Computed values

Calculations on single Ca atom on freestanding 1H-phase WSe2 monolayer with two Se vacancies on opposite faces at nearest sites (adsorption site, 79-atom periodic sheet) with HSE06+rVV10 on r²SCAN+rVV10 geometries yield a highest filled level relative to the vacuum (on the atom's side) of -4.45 eV and a lowest empty level relative to the vacuum (on the atom's side) of -3.21 eV.
With PBEsol ΔSCF on r²SCAN+rVV10 geometries, we obtain for a surface Al atom (bonded to 3 O, and to S of the adsorbate; 0.3 Å above the adsorbate-free surface's top heavy atom) beside intact adsorbed MeSH on bare α-Al2O3(0001) (coverage 0.73 per nm²) (remark: its lab check passed, but had no case like this; its calibration, in a metal, may not carry over) a core-level Al 2p3/2 binding energy (from the vacuum level of the adsorbate-free surface, calibrated to one measured line) of 78.31 eV.
Calculations on an In atom (bonded to 6 O; 3.28 Å from the defect) at interstitial H (charge -1; as H on metal; nearest metals In at 1.9 Å, Zn at 1.9 Å, Zn at 2.5 Å, In at 3.2 Å and In at 3.3 Å) in amorphous InGaZnO4 (cooled at 3 K/ps) with DFT-r2SCAN (remark: such values missed their lab check, which had only other elements; a learned potential made the glass; usually not the lowest form at this charge; includes a lasting rearrangement of the glass) yield a quadrupole coupling C_Q of ¹¹⁵In of -315 MHz and a field-gradient asymmetry η of 0.28.
Calculations on interstitial C at the coincidence interface of Al-terminated θ-CuAl2(001) with two sheets of graphene (a single solute atom per 1.08 nm², 3:20 in-plane cell ratio, misoriented by 15°, graphene strained 3.5%/-0.4%) with r²SCAN+rVV10 (remark: the same calculation in r2SCAN missed its lab check; an idealized interface, with no sites tried inside the graphene; may not be fully relaxed) yield a Rice-Wang change in the work of separation per solute atom (negative if embrittling) (solute on the graphene fracture surface) of 4.95 eV and a change in the work of separation per area (solute on the graphene fracture surface) of 0.74 J/m².